Computed values

α-cristobalite SiO2(101) with OSiMe3 and OH coverages of 2.4 and 2.4 nm⁻², O atom (in a molecule with no bond to the surface; bonded to S; one of 2 alike) of intact adsorbed MeSO3H, surface coverage 0.61 nm⁻²
functional: HSE06 ΔSCF on r²SCAN+rVV10 geometries
remark: its lab check passed, but had no case like this; one of several forms of this termination
core-level O 1s binding energy (from the vacuum level of the adsorbate-free surface, calibrated to one measured line): 537.24 eV
core-level O 1s binding-energy shift (relative to the substrate's own line): 0.01 eV

sinoite (N2OSi2), Al–O defect pair (Al_Si–O_N), charge 0, atom: N with 2 Si at 1.69 Å and 1 Al at 1.80 Å, 1.8 Å from the defect
functional: r²SCAN
Bader charge of N (ground state): -2.31 e
change in the Bader charge of N (from the perfect crystal): 0.00 e

zinc-blende AlP (F-43m), interstitial Pt
functional: G₀W₀@r²SCAN + r²SCAN relaxation energies
remark: a lower state may be missing; spin-orbit coupling matters here, and is left out; less sure for a partly filled d or f shell; a charge may not be stable; not converged with the cell's size; not checked against measurements
transition level above valence band (+2/+1): 0.26 eV

gas-phase dissociation FeCpMe(CO)2⁺ → FeCpMe(CO)⁺ + CO
functional: ωB97M-V//ωB97X-D3(BJ)
remark: not checked against measurements; a ground state's spin is unsure
dissociation energy at 0 K: 1.03 eV

reaction Ru(Me-amd)2(CO)2* + H* → Ru(Me-amd)(CO)2* + HMe-amd* on Ru/Si-terminated CsCl-type RuSi(110), HMe-amd: N,N'-dimethylacetamidine, Me-amd: N,N'-dimethylacetamidinate
functional: harmonic transition-state theory on r²SCAN+rVV10//rev-vdW-DF2
remark: the same calculation in rev-vdW-DF2 missed its lab check on barriers; the saddle is only one stage's, and another may be higher; the barrier may be far too high, as the path may not begin at the reactant's lowest pose; DFT didn't follow the whole path
log10 of the forward rate constant in s⁻¹ (200 °C, per site at unit coverages): 6.4

gas-phase ligand exchange Al(CH3CH(CH3)O)(CH3)2 + SiCl(CH3)3 → Al(CH3CH(CH3)O)(CH3)Cl + Si(CH3)4
functional: ωB97M-V//ωB97X-D3(BJ)
Eckart tunneling factor at the highest transition state (100 °C): 1
Eckart tunneling factor at the highest transition state (200 °C): 1
Eckart tunneling factor at the highest transition state (300 °C): 1
Eckart tunneling factor at the highest transition state (400 °C): 1

monoclinic HfO2 (No. 14), Sn–N defect pair (Sn_Hf–N_i), charge +2, spin 1/2, about C1 symmetry, nucleus: O with 1 N at 1.34 Å and 2 Hf at 2.19 to 2.26 Å, 1.34 Å from the atom with the most spin
functional: HSE06
net p spin on the atom (in its PAW sphere): 0.113 electrons

H loss from CH2OH* to give HCHO* and H* on the N-terminated (10-11) facet of epsilon-TaN
functional: optB88-vdW//rev-vdW-DF2
remark: the same calculation in rev-vdW-DF2 missed its lab check
activation barrier from the adsorbed reactant: 0.40 eV

reaction 2 Ru(Me-amd)2(CO)2(g) + 3 SiH3N(CH3)2(g) → Ru2Si3(s) + 4 CH3NCCH2(g) + 3 CH3NCH2(g) + 4 HCN(g) + 4 CO(g) + 12 H2(g), Me-amd: N,N'-dimethylacetamidinate
functional: ωB97M(2) with measured sublimation enthalpies and rev-vdW-DF2's formation energy of the solid
remark: the same calculation in ωB97M-V missed its lab check
reaction enthalpy at 298 K: 15.75 eV

AlRu (No. 221), Nb randomly substituted for Al, c = 11.8/100 per lattice site, or 24% relative to Al sites only
functional: r²SCAN on PBEsol geometries
density of states at the Fermi level: 0.51 states/(eV atom)

Si0.5Ge0.5(100)(2×1) surface with one chlorine atom bonded to each end of every dimer, C atom (in C4H10Ga; bonded to 3 H and C; one of 2 alike) of reacted GaEt3 (split into C4H10ClGa (with Cl from the slab, on Cl) and C2H5 (on Ge)), surface coverage 0.82 nm⁻²
functional: r²SCAN ΔSCF on r²SCAN+rVV10 geometries
remark: its lab check passed, but had no case like this; one random arrangement of the alloy; other products may be lower
core-level C 1s binding energy (from the vacuum level of the adsorbate-free surface, calibrated to one measured line): 290.06 eV

Ta (Im-3m), Pd on Ta's site at the 1/2⟨111⟩ 71° mixed dislocation, Burgers vector 1/2⟨111⟩, line along ⟨111⟩, glide plane (110), one defect per 8.5 Å of line
functional: PBEsol
remark: the same calculation in r2SCAN missed its lab check
binding energy to the dislocation (positive if they attract): 0.32 eV

β-phase Si3N4 (0001) surface functionalized with fluorine at 6.0 atoms/nm² and NH at 6.0 groups/nm², etch step (*N)2SiF2 + CHF3(g) → (*N)SiF3 + *N(CHF2) (CHF3 breaking the Si-N back bond; once the site has reacted with 1 HF; the site also has a dative bond to *NH2), 1.50 nm² surface cell
functional: transition-state theory on HSE06-D3(BJ)//r²SCAN+rVV10
remark: r2SCAN+rVV10 missed its lab check on barriers
log10 of the rate of crossing the barrier in s⁻¹ (from the gas at 1 Torr, per free site, 25 °C): -47.6
log10 of the rate of crossing the barrier in s⁻¹ (from the gas at 1 Torr, per free site, 250 °C): -26.7
log10 of the rate of crossing the barrier in s⁻¹ (from the gas at 1 Torr, per free site, 600 °C): -15.4
log10 of the rate constant of crossing the barrier in s⁻¹ (from the adsorbed state, 25 °C): -39.9
log10 of the rate constant of crossing the barrier in s⁻¹ (from the adsorbed state, 250 °C): -17.9

HfF4 + PH3 → Hf(PH2)F3 + HF (gas-phase protonolysis)
functional: transition-state theory with Eckart tunneling on r²SCAN-D4//ωB97X-D3(BJ)
remark: the same calculation in ωB97M-V missed its lab check on rates
log10 of the rate constant in cm³ molecule⁻¹ s⁻¹ (100 °C, high-pressure limit): -31.8
log10 of the rate constant in cm³ molecule⁻¹ s⁻¹ (200 °C, high-pressure limit): -27.2
log10 of the rate constant in cm³ molecule⁻¹ s⁻¹ (300 °C, high-pressure limit): -24.5
log10 of the rate constant in cm³ molecule⁻¹ s⁻¹ (400 °C, high-pressure limit): -22.7

monoclinic ZrO2 (P21/c), vanadium (V, which isn't a vacancy) on Zr's site, net spin 2 μB at charge -1 and 3 μB at charge -2
functional: DD-r²SCAN
remark: such barriers missed their lab check, and real ones can be far lower
Marcus capture barrier (electron capture at charge -1): 0.01 eV

rearranged form of amorphous InGaZnO4 with OH, then modified (added HF: 3.4 per nm²), recoil ejection of Zn from the surface, kick along the outward normal to the Zn atom, which has 3 Zn-O and 1 Zn-F bonds to the surface and lies 1.29 Å below the highest atom, 1.16 nm² cell at 0 K, one trajectory after a recoil of 10.38 eV, the departing fragment being the kicked atoms with any ligands that hung on them, less any that have broken away
functional: r²SCAN molecular dynamics
remark: may be off, as the trajectory didn't conserve energy well; a learned potential made the glass
rise of the departing fragment (at 10.3 fs): 0.56 Å
rise of the departing fragment (at 19.3 fs): 1.03 Å
rise of the departing fragment (at 29.8 fs): 1.54 Å
rise of the departing fragment (at 41.8 fs): 2.03 Å
rise of the departing fragment (at 58.3 fs): 2.53 Å
rise of the departing fragment (at 104.82 fs): 3.00 Å

F/Au(100) with 11.9 F atoms nm⁻² adsorbed on the originally clean surface, 1.34 nm² surface cell
functional: r²SCAN+rVV10
remark: a rebuilt layer, which a real surface needn't reach; from a provisional projection
mean F-Au ICOHP (added F bonded to 2 Au): -1.70 eV
mean F-Au bond order ICOBI (added F bonded to 2 Au): 0.23

SiGe (F-43m) with Mn on 6.25% of the Si sites (1.5×10²¹ cm⁻³), ordered alloy, periodic array of neutral dopants, at the undoped r2SCAN lattice, site symmetry -43m
functional: r²SCAN
remark: not checked against measurements
mean nearest-neighbor distance of Mn: 2.457 Å
displacement of Mn from the lattice site: 0.00 Å
magnetic moment per dopant: 3 μB
mean nearest-neighbor distance of the replaced atom in the undoped host: 2.402 Å

Si vacancy near the SiO2 interface on both polar faces of 4H-SiC (model 4), in 4H-SiC, 6.4 Å from C-face SiO2/4H-SiC(000-1) interface 2, site coordinated by 4 C
functional: TASK
remark: one site in one model; the same calculation in HSE06 missed its lab check
effective correlation energy U (charge -2): 0.40 eV
effective correlation energy U (charge -3): 0.50 eV

(111) surface of iridium with 25% of its fcc hollows occupied by oxygen in a 2×2 superstructure, N atom (in C3CoNO4; bonded to O and Co, and to Ir of the surface) of reacted Co(CO)3(NO) (split into C2CoNO3 (on Ir) and CO (on Ir and O)), surface coverage 0.98 nm⁻²
functional: r²SCAN+rVV10
remark: other products may be lower
bond length N-O: 1.19 Å
bond length N-Co: 1.76 Å
bond length N-Ir (to the surface): 1.95 Å
height above the adsorbate-free surface's top heavy atom: 0.8 Å

unpassivated Pt(111) surface, reaction OMe* → O* + CH3* (ligand's decomposition on a metal; following MeOH → OMe* + H), 1.07 nm² surface cell
functional: transition-state theory on rev-vdW-DF2//r²SCAN+rVV10
remark: not checked against measurements; its electronic state is in doubt
log10 of the rate constant of crossing the barrier in s⁻¹ (100 °C): -4.5
log10 of the rate constant of crossing the barrier in s⁻¹ (200 °C): -0.7
log10 of the rate constant of crossing the barrier in s⁻¹ (300 °C): 1.7
log10 of the rate constant of crossing the barrier in s⁻¹ (400 °C): 3.4

surface reaction MoO2I2_ads → MoO2I_ads + I_ads on Mo(110) with 14.3 × 10¹⁴ cm⁻² of preadsorbed Zn, surface cell area 1.12 nm²
functional: RPBE//rev-vdW-DF2
remark: the top lies below the separated reactants or products
energy of the transition state relative to the gas-phase reactant: 0.05 eV
energy of the transition state less that on the clean surface, both relative to the gas: 3.74 eV

Bi3SbTe6 (No. 166), Si substitutional on Te (Si_Te), ordered alloy, 6c site with 3 Bi nearest neighbors at an average distance of 3.07 Å
functional: HSE06
remark: a charge may not be stable; spin-orbit coupling matters here, and is left out; this method missed its lab check
transition level above valence band (+4/0): 0.21 eV
transition level below conduction band (+4/0): 0.51 eV

Si(110), with one H on each top Si atom, then modified (H replaced by F: 7.2 per nm²), recoil ejection of SiF from the surface, kick along the outward normal to the group SiF as a whole, which has 3 Si-Si bonds to the surface and whose Si lies 1.33 Å below the highest atom, 1.25 nm² cell at 0 K
functional: HSE06 on r²SCAN geometries
remark: the same calculation in r2SCAN missed its lab check on differences between elements' cohesive energies
frozen-atom removal energy (to take neutral SiF far away with every atom frozen): 6.48 eV